gaseous ZnEt2(SMe2), name: (dimethyl sulfide)diethylzinc; ωB97M-V//ωB97X-D3(BJ) (remark: more diffuse functions might bind the anion more; the ion is at best metastable); Zn 4s share of the extra electron's orbital in the fragmented anion 25 %; C 2p share of the extra electron's orbital in the fragmented anion 12 %; C 2s share of the extra electron's orbital in the fragmented anion 7 %; share of the extra electron's orbital in the fragmented anion that lies outside the free atoms' occupied shells 52 %; root-mean-square radius of the extra electron's orbital in the fragmented anion 3.0 Å